Simulation summary

Task: estimate the r²SCAN+rVV10 result for the etch step (*O)3Si(CH3) + OH(g) → (*O)3Si(CH2•) + H2O(g) (OH• taking H) on single-silanol-terminated (101) surface of α-cristobalite SiO2 with a hydroxyl density of 4.9 nm⁻² (1.63 nm² cell) (remark: this method missed its lab check on barriers; a barrierless path may exist; semilocal DFT tends to lower or remove radicals' barriers).
Answer: forward barrier from the adsorbed state 0.01 eV, ΔE‡ measured from the separated reactants -0.56 eV, transition-state energy relative to the adsorbed products 0.81 eV and maximum energy increase from any state to any later state along the reaction path, counting desorption 0.67 eV

Task: estimate the HSE06 on r²SCAN geometries result for a Ga atom (bonded to 4 O; 3.39 Å from the defect) at interstitial H (charge -1; as a hydroxyl; nearest metals Ga at 2.5 Å, Ga at 2.6 Å, In at 2.6 Å, Ga at 2.8 Å and In at 2.8 Å) in In-Ga-O in the amorphous phase (In:Ga at. ratio 1:2) (remark: such values missed their lab check; a learned potential made the glass; metals trap two of the electrons, and in HSE06 such forms are almost never as stable as charge +1; includes a lasting rearrangement of the glass).
Answer: nuclear quadrupole coupling constant C_Q of ⁷¹Ga -9.3 MHz

Q: What does HISS give for an O vacancy near the SiO2 interface on the polar faces of 4H-SiC (model 3) (2.7 Å into the amorphous SiO2 from interface 1, the Si face, (0001), of 4H-SiC against SiO2, at a site bonded to 2 Si) (remark: one site in one model; the same calculation in HSE06 missed its lab check)?
A: The thermodynamic transition level ε(+2/0) relative to the 4H-SiC valence band maximum is 0.97 eV.

Q: What does ωB97X-D3(BJ) give for the product complex of the gas-phase ligand exchange YCl3 + AlI3 → YCl2I + AlClI2 (singlet)?
A: The S − ΣS(free reactants) at 298 K, 1 bar is -169.4 J/(mol K), the length of the extra yttrium-iodine bond connecting the two reaction partners is 2.99 Å, the Mayer bond index of the additional Y–I bond joining the two reactants is 0.58, the length of the extra chlorine-aluminum bond connecting the two reaction partners is 2.20 Å, the Mayer bond index of the additional Cl–Al bond joining the two reactants is 0.84 and the Hirshfeld charge of the first reactant fragment is 0.02 e.